Simulation summary

formula, system, theory, remark, result
hydroxylated α-Al2O3(0001) surface with 15.3 bridging OH groups per nm², "N atom (bonded to 3 C and Al) of intact adsorbed AlH3(NMe3), coverage 0.73 per nm²", r2SCAN on r2SCAN+rVV10 geometries, -, "N Bader charge (ground state) -1.23 e; atoms-in-molecules (AIM) charge on N with the core vacancy present and its charge counted -1.20 e; number of electrons gained by the adsorbate on core-hole formation from Bader analysis, which overestimates the charge transfer 0.09"
zero-bias junction of FE Hf0.5Zr0.5O2(001) (Pca2_1) with Ti-terminated TiN(111) on both sides, "8 cation planes thick, ordered alloy, rock-salt TiN strained to fit the film, single domain, polarization counted from cubic fluorite, with Si in place of all the outermost cations at its top interface, polarized away from the top interface, at the interface that the polarization points toward", r2SCAN+rVV10, not checked against measurements; an interface reacted; the film became distorted at an interface; the film reconstructed here, "film–electrode spacing, measured from the outermost cations to the first electrode plane 2.64 angstrom; buckling of the first electrode layer 0.18 angstrom; net charge of the nearer electrode half by Bader partitioning, normalised to interface area 5.94 e/nm²; mean Bader charge q_Bader of the film's outermost O -1.41 e; maximum vertical offset Δz of the film's O from its outermost cations (positive toward the electrode) 1.55 angstrom"